compound, symmetry, case, method, calculated smallest direct gap [eV]
CdS5, Pmn2_1, -, r2SCAN+D4, 1.231
Cu2WS2Se2, Fmm2, at 4 GPa, HSEsol, 1.901